Computed values

monoclinic CrNa3K3Br8 (C2/m, no. 12) by HSE06 -> calculated smallest direct band-gap energy E_g,dir 2.99 eV
KLiNd2Mo4O16 (C2/c) by r2SCAN -> ρ_calc 4.85 g/cm³
RbNaGa2Cl8 (R-3) by r²SCAN+rVV10 -> atomic volume 26.6 Å^3/atom
orthorhombic IrRh2V (Amm2, no. 38) by r2SCAN -> DOS at E_F 0.49 per eV per atom